With HSE06, we obtain for ordered Cd₀.₅Hg₀.₅S₀.₂₅Se₀.₇₅ (R3m, #160) a calculated widest gap near the Fermi level of 0.489 eV and a calculated gap between filled and empty levels of 0.489 eV.
With r2SCAN, we obtain for the (100) surface of Al5P3As2 (C2) (13.2 Å film) an ionization potential of 5.26 eV.